Computed values

Within r²SCAN, the Si supercell with 1 B inserted, 4 Si deleted and a net charge of −2 (structure no. 456369) is found to have a relative energy (starting structure = 0) of -1.82 eV.
Within PBEsol, HfO2: monoclinic HfO2 with 1 Ti added, and 1 Hf and 1 O removed, structure d146bf is found to have a relative energy (starting structure = 0) of -0.15 eV.